Simulation summary

## Cs2NaInBr2Cl4 (space group I4/mmm)
r2SCAN results
remark: doubtful: the cell and its end members may not have kept one structure
mixing enthalpy with respect to Fm-3m Cs2NaInCl6 and Fm-3m Cs2NaInBr6: 5.708 meV per atom